Relaxed structures from a DFT study of these cases:
- an O vacancy with added N near the interface of monoclinic HfO2(001) on amorphous SiO2
- an O vacancy near the interface of monoclinic HfO2(001) on amorphous SiO2

They can include metastable forms and reference structures, such as a clean host or a free molecule. Learned potentials proposed many of the starting structures, and made any amorphous part.

A periodic cell (Hf50NO177Si39, charge -3), relaxed in r2SCAN:
267
Lattice="11.4649 0 0 0.1224 11.5557 0 0 0 26.6217" pbc="T T T"
O 10.546 1.788 0.108
O 0.501 4.13 0.099
O 2.864 8.649 0.089
O 7.919 8.824 0.101
O 3.468 11.312 0.103
O 1.178 6.739 0.184
O 6.081 4.199 0.293
O 2.712 2.271 0.445
O 9.583 5.299 0.548
O 0.563 9.308 0.509
O 7.417 0.26 0.562
Hf 5.668 11.413 0.718
O 5.399 7.021 0.814
Hf 3.473 6.778 1.004
Hf 9.978 9.015 0.984
Hf 7.698 4.48 1.239
Hf 9.135 0.768 1.365
Hf 0.792 2.231 1.413
Hf 4.691 3.178 1.391
Hf 0.095 5.584 1.587
Hf 2.408 10.1 1.571
O 1.169 0.272 1.742
O 8.188 2.66 1.746
O 3.589 4.878 1.748
Hf 6.808 7.973 1.691
O 5.885 9.734 1.905
O 10.622 7.373 1.997
O 5.444 1.442 2.351
O 10.11 10.655 2.374
O 7.725 6.15 2.474
O 0.912 3.927 2.576
O 3.329 8.372 2.565
O 10.488 1.747 2.655
O 8.599 8.65 2.727
O 6.256 4.015 2.825
O 1.733 6.343 2.77
O 3.879 10.971 2.777
O 8.077 0.512 3.242
O 3.491 2.834 3.223
O 10.321 5.13 3.246
O 1.272 9.756 3.276
O 5.899 7.583 3.52
Hf 0.249 0.156 3.6
Hf 7.166 2.277 3.659
Hf 2.603 4.637 3.698
Hf 9.509 6.953 3.711
Hf 4.861 9.361 3.759
Hf 3.978 1.052 4.052
Hf 10.936 3.255 4.094
Hf 1.782 7.978 4.111
Hf 8.703 10.306 4.079
Hf 6.326 5.678 4.18
O 2.032 0.653 4.535
O 8.854 3.01 4.491
O 4.331 5.39 4.479
O 11.243 7.575 4.55
O 6.682 10.012 4.474
O 5.886 1.317 5.034
O 10.56 10.578 5.046
O 1.384 3.61 5.128
O 8.232 5.927 5.121
O 3.663 8.249 5.161
O 11.182 1.483 5.352
O 6.614 3.797 5.392
O 2.065 6.079 5.396
O 8.967 8.382 5.382
O 4.418 10.711 5.371
O 3.637 2.055 5.931
O 10.535 4.351 5.938
O 1.384 8.978 5.932
O 8.3 11.324 5.912
O 5.967 6.597 6.062
Hf 1.633 1.723 6.288
Hf 8.531 4.034 6.308
Hf 10.871 8.628 6.326
Hf 6.318 10.958 6.294
Hf 3.933 6.351 6.37
Hf 9.944 0.397 6.686
Hf 5.355 2.755 6.721
Hf 3.13 9.649 6.748
Hf 0.786 5.041 6.755
Hf 7.722 7.335 6.781
O 9.01 2.225 7.131
O 6.755 9.123 7.119
O 2.206 11.447 7.108
O 4.388 4.535 7.151
O 11.323 6.847 7.213
O 6.242 1.045 7.662
O 1.68 3.356 7.719
O 10.918 10.268 7.652
O 8.601 5.648 7.757
O 4.034 7.95 7.772
O 0.139 1.272 7.955
O 7.057 3.615 7.997
O 2.457 5.924 8.026
O 9.373 8.19 8.039
O 4.818 10.511 7.952
O 8.841 0.058 8.506
O 2.026 9.277 8.508
O 4.316 2.428 8.562
O 11.178 4.699 8.614
O 6.687 7.023 8.686
Hf 7.957 1.865 8.893
Hf 5.694 8.802 8.945
Hf 1.127 11.095 8.888
Hf 3.325 4.204 8.985
Hf 10.262 6.502 9.05
Hf 4.742 0.594 9.286
Hf 9.403 9.824 9.347
Hf 0.208 2.888 9.368
Hf 7.135 5.195 9.421
Hf 2.516 7.529 9.457
O 2.756 0.201 9.711
O 7.422 9.508 9.749
O 9.673 2.404 9.878
O 5.133 4.863 9.864
O 0.543 7.115 9.919
O 11.269 10.107 10.211
O 6.633 0.83 10.251
O 2.075 3.097 10.273
O 8.999 5.358 10.376
O 4.453 7.736 10.403
O 0.495 0.964 10.546
O 7.377 3.285 10.539
O 5.176 10.227 10.529
O 2.865 5.612 10.607
O 9.701 7.897 10.743
O 4.37 1.591 11.097
O 2.12 8.881 11.095
O 8.99 10.959 11.135
O 11.281 3.845 11.239
Hf 2.347 1.219 11.523
O 6.745 6.126 11.512
Hf 9.27 3.638 11.586
Hf 4.723 5.921 11.592
Hf 7.088 10.444 11.611
Hf 0.119 8.252 11.714
Hf 6.181 2.193 11.783
Hf 10.772 11.537 11.817
Hf 3.847 9.495 11.893
Hf 1.528 4.592 12.178
Hf 8.446 7.019 12.389
O 7.583 8.773 12.413
O 3.07 11.178 12.425
O 5.052 3.836 12.486
O 1.498 6.936 12.563
O 11.037 9.854 12.728
O 9.673 1.643 12.816
O 7.243 0.66 12.892
O 2.596 2.852 12.863
O 4.006 7.806 13.048
O 0.706 0.67 13.15
O 7.643 3.072 13.064
O 9.349 4.99 13.061
O 5.496 10.492 13.107
O 10.483 7.108 13.213
O 3.377 5.454 13.253
Si 4.047 3.077 13.531
Si 8.28 1.703 13.648
Si 2.739 6.915 13.59
O 4.829 1.584 13.651
N 0.553 4.764 13.777
Si 10.619 5.572 13.961
Si 5.055 0.027 14.248
O 1.609 9.832 14.284
O 8.041 6.94 14.384
Si 0.84 11.299 14.455
O 3.937 3.556 15.032
O 2.311 7.408 15.09
O 3.962 11.012 15.121
O 10.802 11.048 15.075
O 8.218 1.675 15.282
O 6.16 0.221 15.413
Si 1.601 8.792 15.537
O 8.938 9.153 15.538
O 10.214 5.396 15.557
O 1.541 0.42 15.71
Si 8.21 7.697 15.768
O 11.511 8.648 15.952
Si 10.342 9.787 15.989
Si 6.904 1.381 16.228
Si 2.901 11.111 16.31
O 6.004 2.732 16.448
O 6.745 7.889 16.421
Si 4.614 3.586 16.471
O 2.419 9.597 16.706
O 4.79 5.156 16.809
O 9.015 7 17.037
Si 10.189 5.885 17.074
O 3.516 2.963 17.476
O 0.136 6.546 17.538
O 10.21 10.325 17.499
O 3.395 0.308 17.596
O 7.219 0.792 17.708
O 4.55 7.716 17.666
Si 6.06 8.333 17.79
Si 4.186 6.152 17.936
O 6.285 9.922 17.888
O 2.605 5.984 18.12
O 9.946 4.739 18.253
Si 3.059 1.702 18.356
O 1.481 1.738 18.681
Si 1.177 6.374 18.747
Si 7.018 11.101 18.717
Si 10.046 10.593 19.063
O 6.625 7.717 19.198
O 4.945 5.684 19.285
O 10.718 0.392 19.43
O 8.449 10.691 19.382
O 1.315 7.737 19.592
O 3.956 1.772 19.685
Si 10.671 4.412 19.694
O 0.622 5.204 19.72
Si 0.361 1.492 19.831
O 10.734 9.398 19.919
O 5.934 11.425 19.87
O 10.986 2.857 19.968
Si 6.117 6.457 20.077
O 7.365 5.481 20.333
O 1.802 10.151 20.422
Si 0.722 8.931 20.482
Si 4.798 0.826 20.68
O 9.772 4.876 20.96
O 1.162 1.025 21.18
O 3.656 0.015 21.531
O 5.81 1.753 21.512
O 5.442 6.854 21.504
Si 8.3 5.039 21.581
Si 2.173 11.257 21.57
O 5.19 4.228 21.973
O 0.562 8.482 22.031
O 7.714 3.618 22.158
Si 6.207 3.035 22.395
Si 4.996 5.724 22.585
O 8.265 6.218 22.706
O 1.697 10.613 22.989
O 3.506 5.865 23.116
Si 0.723 9.343 23.404
O 6.021 2.502 23.91
O 5.978 5.826 23.86
O 10.735 9.821 23.889
Si 7.359 6.62 24.02
O 10.112 0.712 24.335
O 7.072 8.18 24.253
O 1.644 4.796 24.386
O 11.371 2.919 24.456
O 8.251 10.407 24.477
O 3.527 1.391 24.581
Si 3.175 5.208 24.585
O 1.317 8.43 24.588
O 10.61 5.397 24.758
Si 9.78 10.774 24.781
Si 4.758 2.429 24.915
O 4.064 3.879 24.869
Si 0.312 4.338 25.119
Si 11.16 1.538 25.239
O 8.097 6.026 25.327
Si 7.243 9.427 25.312
O 1.141 0.806 25.509
O 3.484 6.23 25.73
O 5.903 10.192 25.715
Si 9.651 6.188 25.791
Si 2.706 1.032 25.957
O 10.128 7.694 25.98
Si 1.366 8.227 26.198
O 5.2 1.856 26.373
O 9.956 10.734 26.388

A periodic cell (Hf50NO177Si39, charge -2, net moment 1 μB), relaxed in r2SCAN:
267
Lattice="11.4649 0 0 0.1224 11.5557 0 0 0 26.6217" pbc="T T T"
O 10.536 1.798 0.111
O 0.521 4.119 0.088
O 2.87 8.643 0.086
O 7.926 8.828 0.106
O 3.472 11.307 0.1
O 1.176 6.734 0.19
O 6.112 4.185 0.294
O 2.747 2.272 0.448
O 9.609 5.296 0.544
O 0.573 9.305 0.509
O 7.446 0.256 0.603
Hf 5.684 11.412 0.709
O 5.414 7.015 0.802
Hf 3.493 6.774 0.988
Hf 9.985 9.015 0.98
Hf 7.724 4.488 1.241
Hf 0.814 2.236 1.318
Hf 9.146 0.786 1.391
Hf 4.711 3.184 1.386
Hf 0.109 5.583 1.589
Hf 2.409 10.095 1.56
O 3.59 4.875 1.741
Hf 6.81 7.98 1.688
O 1.175 0.274 1.758
O 8.25 2.678 1.777
O 5.87 9.732 1.898
O 10.622 7.364 1.999
O 5.46 1.444 2.357
O 10.121 10.67 2.382
O 7.733 6.158 2.469
O 0.895 3.862 2.574
O 3.311 8.364 2.568
O 10.634 1.742 2.707
O 8.604 8.662 2.724
O 6.271 4.016 2.822
O 1.715 6.311 2.784
O 3.867 10.969 2.781
O 3.505 2.836 3.216
O 10.315 5.127 3.244
O 8.115 0.542 3.269
O 1.253 9.738 3.273
O 5.899 7.586 3.515
Hf 0.239 0.069 3.623
Hf 7.155 2.288 3.676
Hf 2.607 4.626 3.697
Hf 9.497 6.969 3.716
Hf 4.85 9.358 3.759
Hf 3.98 1.053 4.043
Hf 10.884 3.321 4.135
Hf 1.781 7.952 4.123
Hf 8.688 10.308 4.088
Hf 6.321 5.684 4.181
O 1.987 0.718 4.469
O 8.852 3.035 4.496
O 4.325 5.387 4.472
O 6.671 10.027 4.462
O 11.237 7.562 4.555
O 5.88 1.317 5.033
O 10.564 10.571 5.036
O 1.339 3.619 5.107
O 8.227 5.931 5.119
O 3.659 8.247 5.16
O 11.178 1.48 5.332
O 6.608 3.79 5.39
O 2.065 6.074 5.399
O 8.963 8.387 5.377
O 4.399 10.719 5.362
O 3.617 2.054 5.913
O 10.512 4.37 5.947
O 1.376 8.972 5.923
O 8.297 11.306 5.921
O 5.962 6.589 6.059
Hf 1.616 1.727 6.294
Hf 8.499 4.047 6.338
Hf 10.865 8.619 6.338
Hf 6.303 10.957 6.3
Hf 3.93 6.348 6.379
Hf 9.932 0.407 6.698
Hf 5.337 2.751 6.726
Hf 0.783 5.051 6.775
Hf 7.713 7.339 6.789
Hf 3.123 9.643 6.752
O 8.995 2.23 7.124
O 4.38 4.532 7.146
O 6.738 9.121 7.107
O 2.178 11.442 7.07
O 11.323 6.85 7.222
O 10.903 10.269 7.64
O 6.23 1.042 7.656
O 1.669 3.353 7.704
O 8.591 5.649 7.76
O 4.024 7.944 7.771
O 0.126 1.275 7.946
O 4.804 10.509 7.942
O 7.043 3.617 7.998
O 2.448 5.917 8.026
O 9.366 8.188 8.034
O 8.84 0.067 8.508
O 2.018 9.28 8.503
O 4.304 2.426 8.551
O 11.172 4.702 8.613
O 6.681 7.027 8.684
Hf 7.945 1.868 8.904
Hf 5.683 8.802 8.95
Hf 1.116 11.097 8.885
Hf 3.321 4.206 8.995
Hf 10.251 6.506 9.066
Hf 4.731 0.593 9.289
Hf 0.196 2.89 9.375
Hf 7.121 5.2 9.441
Hf 9.395 9.825 9.352
Hf 2.509 7.529 9.469
O 2.742 0.215 9.687
O 7.411 9.518 9.736
O 9.662 2.411 9.87
O 5.122 4.861 9.865
O 0.536 7.108 9.923
O 6.625 0.834 10.249
O 11.266 10.113 10.202
O 2.067 3.102 10.263
O 8.994 5.359 10.378
O 4.451 7.74 10.4
O 0.485 0.967 10.54
O 7.369 3.287 10.542
O 5.165 10.231 10.523
O 2.862 5.619 10.61
O 9.694 7.903 10.736
O 4.358 1.594 11.086
O 2.118 8.868 11.094
O 8.985 10.955 11.132
O 11.272 3.84 11.238
Hf 2.337 1.221 11.521
O 6.736 6.119 11.506
Hf 9.262 3.633 11.596
Hf 4.711 5.918 11.609
Hf 7.079 10.448 11.611
Hf 0.113 8.244 11.723
Hf 6.169 2.193 11.79
Hf 10.769 11.536 11.82
Hf 3.849 9.485 11.896
Hf 1.516 4.592 12.19
Hf 8.435 7.018 12.399
O 7.562 8.768 12.397
O 3.056 11.168 12.395
O 5.041 3.839 12.488
O 1.492 6.929 12.574
O 11.028 9.847 12.719
O 9.664 1.644 12.808
O 7.238 0.657 12.889
O 2.588 2.849 12.858
O 4.01 7.778 13.033
O 0.704 0.668 13.144
O 7.634 3.067 13.065
O 9.333 4.989 13.063
O 5.485 10.494 13.102
O 10.474 7.1 13.205
O 3.362 5.441 13.265
Si 4.036 3.077 13.536
O 4.827 1.585 13.637
Si 8.274 1.699 13.65
Si 2.735 6.907 13.6
N 0.532 4.753 13.779
Si 10.603 5.567 13.968
Si 5.053 0.031 14.248
O 1.607 9.838 14.28
O 8.04 6.948 14.384
Si 0.841 11.306 14.459
O 3.922 3.535 15.041
O 2.317 7.418 15.092
O 3.951 11.026 15.109
O 10.8 11.052 15.066
O 8.217 1.671 15.281
O 6.157 0.224 15.41
Si 1.604 8.802 15.539
O 8.941 9.157 15.531
O 10.2 5.398 15.559
O 1.537 0.43 15.712
Si 8.213 7.704 15.772
O 11.514 8.654 15.95
Si 10.343 9.792 15.989
Si 6.902 1.383 16.231
Si 2.902 11.124 16.312
O 6.006 2.736 16.441
O 6.747 7.893 16.418
Si 4.615 3.589 16.475
O 2.422 9.609 16.704
O 4.789 5.163 16.791
O 9.021 7.01 17.038
Si 10.191 5.888 17.078
O 3.529 2.977 17.497
O 0.145 6.541 17.529
O 10.211 10.332 17.496
O 3.405 0.323 17.59
O 7.216 0.793 17.709
O 4.555 7.719 17.667
Si 6.063 8.336 17.79
Si 4.194 6.153 17.93
O 6.287 9.925 17.886
O 2.615 5.984 18.122
O 9.947 4.745 18.257
Si 3.068 1.709 18.365
O 1.489 1.739 18.686
Si 1.184 6.373 18.742
Si 7.021 11.101 18.718
Si 10.049 10.596 19.062
O 6.635 7.717 19.195
O 4.964 5.676 19.271
O 10.725 0.393 19.431
O 8.453 10.694 19.382
O 1.316 7.737 19.585
O 3.961 1.767 19.696
Si 10.68 4.413 19.693
O 0.631 5.204 19.716
Si 0.366 1.493 19.833
O 10.736 9.399 19.918
O 5.938 11.419 19.874
O 10.991 2.857 19.97
Si 6.129 6.454 20.068
O 7.378 5.482 20.335
O 1.807 10.148 20.428
Si 0.724 8.93 20.477
Si 4.803 0.818 20.686
O 9.788 4.879 20.965
O 1.165 1.023 21.186
O 3.66 0.011 21.542
O 5.818 1.739 21.523
O 5.452 6.846 21.497
Si 8.315 5.036 21.578
Si 2.177 11.256 21.571
O 5.204 4.217 21.977
O 0.563 8.479 22.029
O 7.73 3.614 22.156
Si 6.226 3.026 22.389
Si 5.012 5.716 22.577
O 8.278 6.211 22.713
O 1.7 10.613 22.997
O 3.521 5.851 23.113
Si 0.732 9.336 23.398
O 6.047 2.5 23.913
O 5.985 5.824 23.862
O 10.749 9.812 23.906
Si 7.369 6.612 24.018
O 10.12 0.705 24.335
O 7.081 8.173 24.261
O 1.668 4.76 24.378
O 11.339 2.932 24.451
O 8.264 10.404 24.484
O 3.546 1.391 24.578
Si 3.194 5.194 24.576
O 1.323 8.419 24.586
O 10.64 5.424 24.759
Si 9.793 10.766 24.788
Si 4.785 2.426 24.91
O 4.088 3.874 24.891
Si 0.323 4.343 25.103
Si 11.146 1.551 25.231
O 8.109 6.024 25.333
Si 7.256 9.421 25.308
O 1.143 0.863 25.556
O 3.478 6.223 25.725
O 5.924 10.202 25.718
Si 9.663 6.194 25.789
Si 2.734 1.035 25.95
O 10.133 7.702 25.988
Si 1.371 8.221 26.192
O 5.218 1.843 26.373
O 9.966 10.741 26.399

A periodic cell (Hf50NO177Si39, charge -1), relaxed in r2SCAN:
267
Lattice="11.4649 0 0 0.1224 11.5557 0 0 0 26.6217" pbc="T T T"
O 0.526 4.077 0.046
O 10.492 1.827 0.096
O 2.873 8.639 0.086
O 7.933 8.841 0.115
O 3.449 11.316 0.083
O 1.156 6.73 0.185
O 6.153 4.163 0.297
O 2.772 2.292 0.504
O 9.644 5.294 0.529
O 0.583 9.31 0.505
O 7.448 0.249 0.621
Hf 5.67 11.405 0.711
O 5.446 7.016 0.759
Hf 3.537 6.779 0.967
Hf 9.992 9.015 0.979
Hf 0.777 2.23 1.222
Hf 7.759 4.487 1.242
Hf 9.119 0.783 1.403
Hf 4.732 3.192 1.392
Hf 0.135 5.582 1.583
Hf 2.408 10.096 1.55
O 3.615 4.891 1.743
Hf 6.823 7.979 1.684
O 1.193 0.311 1.766
O 8.313 2.683 1.799
O 5.865 9.724 1.891
O 10.632 7.352 1.993
O 5.479 1.441 2.359
O 10.133 10.685 2.39
O 0.918 3.771 2.535
O 7.75 6.16 2.458
O 3.298 8.356 2.562
O 10.816 1.743 2.735
O 8.618 8.664 2.721
O 6.3 4.014 2.819
O 1.695 6.275 2.798
O 3.871 10.967 2.762
O 3.554 2.852 3.23
O 10.336 5.115 3.227
O 8.146 0.556 3.281
O 1.253 9.735 3.266
O 5.894 7.577 3.498
Hf 0.22 0.004 3.657
Hf 7.151 2.293 3.697
Hf 2.624 4.617 3.7
Hf 9.5 6.97 3.716
Hf 4.844 9.351 3.754
Hf 3.981 1.051 4.036
Hf 1.783 7.93 4.133
Hf 8.675 10.299 4.102
Hf 10.867 3.351 4.159
Hf 6.325 5.682 4.182
O 1.946 0.782 4.399
O 8.862 3.035 4.498
O 4.329 5.383 4.469
O 6.663 10.026 4.452
O 11.237 7.552 4.553
O 5.876 1.312 5.03
O 10.559 10.55 5.037
O 1.32 3.632 5.088
O 8.232 5.926 5.11
O 3.659 8.245 5.155
O 11.161 1.466 5.331
O 4.383 10.724 5.342
O 6.611 3.778 5.386
O 2.072 6.076 5.399
O 8.961 8.384 5.369
O 3.605 2.036 5.904
O 1.372 8.967 5.911
O 8.291 11.293 5.923
O 10.505 4.376 5.954
O 5.965 6.582 6.052
Hf 1.6 1.728 6.295
Hf 10.861 8.61 6.348
Hf 6.289 10.953 6.305
Hf 8.488 4.048 6.359
Hf 3.932 6.344 6.388
Hf 9.919 0.408 6.718
Hf 5.326 2.745 6.733
Hf 0.785 5.056 6.79
Hf 7.71 7.338 6.797
Hf 3.117 9.639 6.755
O 2.155 11.436 7.034
O 8.986 2.228 7.124
O 4.375 4.526 7.14
O 6.729 9.117 7.096
O 11.326 6.85 7.225
O 10.895 10.263 7.636
O 6.223 1.034 7.652
O 1.663 3.345 7.689
O 8.586 5.644 7.759
O 4.02 7.939 7.767
O 0.117 1.272 7.943
O 4.793 10.506 7.93
O 7.033 3.613 7.998
O 2.445 5.908 8.025
O 9.361 8.183 8.029
O 8.837 0.067 8.513
O 4.299 2.423 8.545
O 2.014 9.28 8.495
O 11.174 4.702 8.612
O 6.678 7.026 8.679
Hf 7.936 1.868 8.917
Hf 1.108 11.095 8.885
Hf 3.32 4.204 9.004
Hf 5.677 8.799 8.953
Hf 10.244 6.503 9.078
Hf 4.723 0.59 9.293
Hf 0.188 2.888 9.382
Hf 9.391 9.818 9.363
Hf 7.113 5.201 9.456
Hf 2.504 7.528 9.48
O 2.732 0.222 9.666
O 7.403 9.522 9.727
O 9.655 2.412 9.866
O 5.116 4.857 9.864
O 0.532 7.102 9.925
O 6.619 0.835 10.248
O 11.266 10.116 10.198
O 2.063 3.102 10.255
O 8.993 5.356 10.377
O 4.451 7.741 10.396
O 0.478 0.968 10.537
O 7.364 3.286 10.546
O 5.156 10.233 10.516
O 2.861 5.622 10.611
O 9.69 7.907 10.727
O 4.35 1.593 11.08
O 2.118 8.857 11.091
O 8.981 10.949 11.132
O 11.267 3.834 11.238
Hf 2.329 1.221 11.523
O 6.731 6.112 11.502
Hf 9.256 3.628 11.607
Hf 4.703 5.914 11.622
Hf 7.072 10.45 11.611
Hf 0.109 8.237 11.73
Hf 6.161 2.191 11.798
Hf 10.766 11.535 11.825
Hf 3.852 9.478 11.898
Hf 1.507 4.592 12.202
Hf 8.426 7.018 12.411
O 7.544 8.764 12.385
O 3.045 11.159 12.371
O 5.033 3.839 12.487
O 1.488 6.922 12.579
O 11.021 9.841 12.714
O 9.657 1.644 12.804
O 7.234 0.653 12.887
O 2.583 2.846 12.858
O 4.011 7.758 13.023
O 0.704 0.666 13.14
O 7.627 3.061 13.068
O 9.319 4.988 13.067
O 5.475 10.497 13.097
O 10.467 7.094 13.197
O 3.351 5.43 13.272
Si 4.029 3.079 13.542
O 4.822 1.585 13.63
Si 2.731 6.901 13.607
Si 8.269 1.694 13.655
N 0.515 4.743 13.78
Si 10.59 5.565 13.974
Si 5.051 0.032 14.251
O 1.606 9.841 14.277
O 8.039 6.959 14.386
Si 0.842 11.311 14.463
O 3.92 3.532 15.047
O 2.318 7.423 15.092
O 3.944 11.026 15.102
O 10.798 11.055 15.059
O 8.217 1.664 15.283
O 6.155 0.225 15.409
Si 1.601 8.807 15.539
O 8.938 9.165 15.533
O 10.192 5.407 15.563
O 1.538 0.435 15.712
Si 8.21 7.713 15.779
O 11.51 8.658 15.944
Si 10.342 9.799 15.989
Si 6.9 1.381 16.237
Si 2.902 11.128 16.313
O 6.007 2.735 16.44
O 6.742 7.898 16.416
Si 4.617 3.589 16.482
O 2.419 9.614 16.703
O 4.793 5.163 16.795
O 9.019 7.018 17.043
Si 10.188 5.896 17.085
O 3.533 2.978 17.506
O 0.144 6.548 17.53
O 10.22 10.341 17.495
O 3.412 0.326 17.587
O 7.211 0.791 17.713
O 4.553 7.718 17.67
Si 6.06 8.337 17.791
Si 4.194 6.152 17.933
O 6.283 9.925 17.89
O 2.614 5.982 18.117
O 9.946 4.751 18.261
Si 3.071 1.707 18.369
O 1.493 1.73 18.692
Si 1.187 6.376 18.741
Si 7.02 11.098 18.723
Si 10.051 10.599 19.063
O 6.638 7.715 19.193
O 4.96 5.678 19.279
O 10.724 0.395 19.441
O 8.455 10.691 19.381
O 1.325 7.741 19.585
O 3.963 1.76 19.702
Si 10.685 4.416 19.694
O 0.633 5.21 19.718
Si 0.367 1.494 19.836
O 10.742 9.401 19.916
O 5.941 11.412 19.885
O 10.997 2.861 19.972
Si 6.132 6.453 20.066
O 7.378 5.478 20.337
O 1.812 10.15 20.439
Si 0.728 8.931 20.472
Si 4.805 0.811 20.692
O 9.795 4.881 20.97
O 1.163 1.027 21.196
O 5.821 1.735 21.529
O 5.463 6.846 21.502
O 3.661 0.015 21.559
Si 8.32 5.035 21.574
Si 2.177 11.262 21.578
O 5.211 4.214 21.989
O 0.565 8.48 22.028
O 7.739 3.612 22.16
Si 6.237 3.022 22.386
Si 5.022 5.717 22.576
O 8.282 6.207 22.717
O 1.692 10.623 23.012
O 3.528 5.845 23.112
Si 0.738 9.332 23.393
O 6.059 2.497 23.916
O 5.985 5.829 23.872
O 10.756 9.794 23.927
Si 7.374 6.609 24.017
O 10.127 0.686 24.319
O 7.088 8.17 24.273
O 11.237 2.971 24.409
O 1.69 4.689 24.354
O 8.267 10.408 24.496
O 3.533 1.429 24.585
Si 3.201 5.182 24.566
O 1.333 8.412 24.583
O 10.683 5.484 24.75
Si 9.799 10.751 24.794
Si 4.802 2.436 24.91
O 4.121 3.891 24.929
Si 0.317 4.351 25.061
Si 11.091 1.596 25.199
O 8.126 6.025 25.334
Si 7.259 9.42 25.31
O 1.126 1.047 25.651
O 3.439 6.224 25.717
O 5.928 10.207 25.727
Si 9.677 6.211 25.782
Si 2.757 1.085 25.973
O 10.13 7.723 25.993
Si 1.374 8.216 26.185
O 5.212 1.833 26.376
O 9.973 10.754 26.409
